DFT results

4H-SiC (P63mc), Sc on Si's site next to interstitial C, 4H polytype, charge +1, Cs symmetry by PBEsol at r²SCAN's lattice => bond length C-C (at the defect) 1.281 Å
HfZrO4 (Pc), C on O's site next to C on O's site, polar orthorhombic phase, Hf and Zr in alternate (001) planes, charge 0, at a 4-fold site of O, C1 symmetry by r2SCAN meta-GGA => bond length C-C (at the defect) 1.363 Å, net spin moment 0 μB